Formula, System, Theory, Mean Born charge of zirconium [e], Mean Born charge of oxygen [e]
monoclinic (P21/c) ZrO2, "clamped to the polar phase's (101) plane at +1% biaxial strain, in its own lowest orientation", r2SCAN+rVV10, 5.33, -2.67
"o-ZrO2 (Pca2₁, polar) with 1.56% of O sites vacant and uncompensated", "Zr32O63 cell, film with (111) orientation at +2% equibiaxial strain", r2SCAN+rVV10, 5.33, -2.71